First-principles data

SnPb2Se3 (P-3m1, no. 164), (11-20) face, 4.3-Å-thick slab | r²SCAN | mean distance to the nearest neighbour 2.787 Å | distance between the film's outermost nuclei 2.111 Å | shortest distance between two atoms 2.733 Å
Pb5SSe4 (Immm, no. 71), (010) face, 6.2-Å-thick slab | GGA-PBE | mean distance to the nearest neighbour 2.808 Å | distance between the film's outermost nuclei 3.209 Å | shortest distance between two atoms 2.698 Å